DFT results

monoclinic CaBeO4 in P2_1/c / DFT (PBEsol) / density: 3.373 g/cm³ / mean distance to the nearest neighbour: 1.663 Å / lattice constant a: 4.571 Å / lattice constant b: 4.573 Å / lattice constant c: 5.336 Å / β of the conventional cell: 93.45 °
fcc cobalt metal, +2.4% (001) biaxial strain, out-of-plane dimension fixed / DFT (PBE) / calculated band gap: 0.0 eV [lab value: unstrained Co (A1, Fm-3m): band gap 0 eV (metallic, no gap)]
hexagonal Ge3C in P6_3mc / GFN1-xTB (tight binding) (remark: without LO-TO splitting) / top optical phonon: 521 cm⁻¹
hexagonal Sc2H3P3O9 in P6_3/m, +3.6% (0001) biaxial strain, out-of-plane dimension fixed / SevenNet-0 (machine-learned potential) (remark: without LO-TO splitting) / top optical phonon: 2271 cm⁻¹
rhombohedral HfZr4C2N3 in R-3m, +1.2% axial strain in the [0001] direction / DFT (PBE) / density of states within about 0.2 eV of the Fermi level: 0.252 states/eV per atom / energy relative to the unstrained cell: 2.071 meV/atom / uniaxial stress, positive in tension: 4.482 GPa
8H-ZnS in P63mc / HSE06@PBE / calculated band gap: 3.4 eV [lab value: band gap 3.83 eV (8H)]
monoclinic ZrGeSi2O8 in C2, (100) in-plane biaxial strain of -3% / GLLB-SC / hole mass (harmonic mean over directions): 3.475 m_e
trigonal VI2 (vanadium(II) iodide) in P-3m1 / r2SCANh / largest spin moment on one atom: 2.684 μB
rhombohedral TiCoRu3Si10 in R3m / vdW-DF (remark: doubtful: it includes the strain energy of another functional's geometry) / energy of formation: -0.1 eV per atom
tetragonal Ba2HfZrO6 in P4/mmm / SevenNet-l3i5+D3(BJ) (machine-learned potential) / volume: 15 Å³ per atom
orthorhombic CsRbPt3S4 in Cmcm / r2SCAN meta-GGA / hole mass (harmonic mean over directions): 1.237 m_e / energy relative to the Fmm2 order: 0.289 meV/atom
luzonite-type In3GaAs4 in P-43m, (001) in-plane biaxial strain of +1.5% / PBE+D3 / energy relative to the unstrained cell: 2.539 meV/atom / mean in-plane stress, positive in tension: 1.036 GPa